According to HSE, Ga2 Na2 O1 Se3 (C2, monoclinic) has an average nearest-neighbor distance at the 2-coordinate O site of 1.861 angstrom.